crystal	symmetry	case	method	DOS near E_F (about ±0.4 eV) [states/eV per atom]
Ta5NbN6	P-62m	-	GGA-PBEsol	0.109
TaSi4C5	P3m1	In incorporated on the Si sublattice (In(Si)) (site 4 of 4), substituted fraction x = 1/28	rev-vdW-DF2	0.196